At the r²SCAN+rVV10 level, Ac2 Cs2 Se6 U1 (#12) shows a local magnetic moment on U of 1.99 Bohr magnetons.
According to r²SCAN+rVV10, Cl6 Hg3 Pu1 S2 (#12) has a local magnetic moment on Pu of 3.86 Bohr magnetons.
At the r²SCAN+U level, Ba1 Mn1 O6 U1 (#149) shows a local magnetic moment on Mn of 2.61 Bohr magnetons and a local magnetic moment on U of 0.04 Bohr magnetons.
At the DFT-r2SCAN level, Eu2 O4 Sn1 (#55) shows a local magnetic moment on Eu of 6.62 Bohr magnetons.
According to r²SCAN+U, Mg1 Mn1 O6 Sc2 (#148) has a local magnetic moment on Mn of 2.61 Bohr magnetons.
At the r²SCAN+rVV10 level, CsLiNbCl6 (P-31c) shows a local magnetic moment on Nb of 0.65 Bohr magnetons.
At the r²SCAN+rVV10 level, Cr2PaSe6 (C2/m) shows a local magnetic moment on Cr of 2.83 Bohr magnetons and a local magnetic moment on Pa of 0.11 Bohr magnetons.
At the r²SCAN+U level, Ir1 Mn1 O6 Pt1 (#163) shows a local magnetic moment on Mn of 3.95 Bohr magnetons, a local magnetic moment on Pt of -0.08 Bohr magnetons, a local magnetic moment on Ir of -0.85 Bohr magnetons and a local magnetic moment on O of -0.18 Bohr magnetons.
At the DFT-r2SCAN level, TaCo2Pd (P4/mmm) shows a local magnetic moment on Ta of -0.30 Bohr magnetons and a local magnetic moment on Co of 0.78 Bohr magnetons.
At the DFT-r2SCAN level, FePd15Bi4 (P4/mmm) shows a local magnetic moment on Fe of 3.59 Bohr magnetons.
At the DFT-r2SCAN level, Na2CrPN4 (I-4) shows a local magnetic moment on Cr of 0.89 Bohr magnetons and a local magnetic moment on N of -0.03 Bohr magnetons.
According to r²SCAN+U, α-VO(TeO3) has a local magnetic moment on V of 0.76 Bohr magnetons.
At the r²SCAN+U level, Cr1 O4 Sc1 (#20) shows a local magnetic moment on Cr of 0.78 Bohr magnetons.
At the DFT-r2SCAN level, Cu1 Pt1 Ru1 Ti1 (#47) shows a local magnetic moment on Ti of -0.10 Bohr magnetons, a local magnetic moment on Ru of 0.45 Bohr magnetons, a local magnetic moment on Pt of 0.07 Bohr magnetons and a local magnetic moment on Cu of 0.08 Bohr magnetons.
At the r²SCAN+U+rVV10 level, Br1 Cl2 Cr1 (#12) shows a local magnetic moment on Cr of 2.77 Bohr magnetons and a local magnetic moment on Br of -0.05 Bohr magnetons.
According to DFT-r2SCAN, Ga1 Ni3 Pt4 (#139) has a local magnetic moment on Pt of 0.25 Bohr magnetons.